A C atom (bonded to 3 H and C) of intact adsorbed EtOH on uncovered (111) face of palladium (0.95 nm⁻² coverage) was studied in r2SCAN+rVV10, where its min. C-H bond distance equals 1.09 Å, its longest C–H bond length equals 1.10 Å, its d(C–C) equals 1.50 Å and its height z (z = 0 at the top heavy atom of the adsorbate-free surface) equals 3.2 Å.